Formula  Symmetry  System  Theory  Remark  Result
HgSn3SbAs  P21/m  -  PBEsol  -  average volume per atom 26.1 Å³ per atom
Nb₂Mo₂S₇Se  Pm  neutral sulfur vacancy (VS) (site 6 of 7), 24-atom supercell, referenced to the pure elements  PET-OMAD-S (machine-learned potential)  doubtful: it includes the strain energy of another functional's geometry  E_f 3.26 eV
TaCo₂Al  Fm-3m  tungsten at the aluminum position (WAl), 1/8 substitution  OFR2  -  DOS within ~0.4 eV of E_F 0.297 states/eV per atom; spin polarization ratio near the Fermi energy 74.64 %; cell spin magnetic moment 18.98 Bohr magnetons; largest local magnetic moment (spin contribution) 1.267 Bohr magnetons
Al₂WO₆  P4₂/mnm  tantalum at the tungsten position (TaW), 1/4 substitution  LAK  doubtful: it includes the strain energy of another functional's geometry  energy of substitution -0.93 eV
fluorite-type CoSi2  Fm-3m  Re substituting for Si, 1 in 16  PET-OMAD-S (machine-learned potential)  -  energy of substitution 1.04 eV
copper metagermanate  C2/m  atomically thin sheet, 1 ML  LDA  not the ground state  electron affinity χ 6.15 eV
Hf₃VO₈  C2/m  neutral oxygen vacancy (Vac_O) (site 3 of 3), 36-site supercell  PBE0  -  calculated energy separation between the highest filled and lowest empty states 2.584 eV; cell spin magnetic moment 5 Bohr magnetons; largest local magnetic moment (spin contribution) 1.622 Bohr magnetons
In₂AlN₂As  Imm2  -  PBEsol  -  polycrystalline shear wave velocity 2.855 km s⁻¹; θ_D^el 368.9 K
Be₂Ge₂P₃Sb  C2  -  r2SCAN-L  -  formation energy from the elements -0.20 eV per atom
Tl2HgSiSe4  I-42m  -  PBEsol  -  formation energy from the elements -0.37 eV per atom
Cd₂HgSSe₂ (100) surface  I-4m2  4.3 Å thick layer  PBEsol+D3  -  IP 5.64 eV
Cd₃ZnO₄  Pmn2₁  -  PBEsol  -  lattice parameter a 7.016 angstrom; unit-cell parameter b 6.087 angstrom; unit-cell parameter c 5.575 angstrom
La3NiInSbS6  P1  close pair  r2SCAN+rVV10  not the ground state  cell spin magnetic moment 4 Bohr magnetons; largest local magnetic moment (spin contribution) 1.404 Bohr magnetons
CsAlTe₂ (100) surface  I4/mcm  4.5 Å thick layer  r2SCAN  -  surface energy 0.20 J/m^2
In₅PAs₃Sb  C2  germanium at the arsenic position (GeAs) (site 2 of 3), 1/9 substitution  r2SCAN+SOC  doubtful: it includes the strain energy of another functional's geometry  energy of substitution 1.43 eV
ZrRhGe (010) surface  Pnma  6.0 Å thick layer  PBEsol  doubtful: the cells may differ in a second way, such as a distortion that only some of them made, so their differences needn't come from the stated change  surface energy 2.20 J/m^2